First-principles data

- Ga3AlN3As (#8): N12 density of states within about 0.2 eV of the Fermi level 0.057 states/eV per atom
- SrMgCd2Zn2 (#164): HSE03 density of states within about 0.2 eV of the Fermi level 0.408 states/eV per atom
- Hf2ZrTiN4 (#156): HSE06 density of states within about 0.2 eV of the Fermi level 0.258 states/eV per atom
- PdAgN2 (#166), at the lattice parameters of PdAgO2: HSE06 density of states within about 0.2 eV of the Fermi level 0.782 states/eV per atom, mean Fermi velocity 2.809 10⁵ m/s
- V5Ga (#65): SOGGA density of states within about 0.2 eV of the Fermi level 1.024 states/eV per atom
- ZnSnSb2 (#160): AM05 density of states within about 0.2 eV of the Fermi level 0.132 states/eV per atom
- TiCu2Ga (#216): PBEsol density of states within about 0.2 eV of the Fermi level 0.510 states/eV per atom, mean Fermi velocity 3.807 10⁵ m/s, shear modulus (Hill average) 44.69 GPa, Young's modulus (Hill average) 121.5 GPa, Drude plasma energy (mean over directions) 4.337 eV, resistivity times mean free path, ρλ (mean over directions) 11.35 10⁻¹⁶ Ω m²
- Nd2PSb (P4/mmm): PBEsol (remark: not the ground state; doubtful) density of states within about 0.2 eV of the Fermi level 1.929 states/eV per atom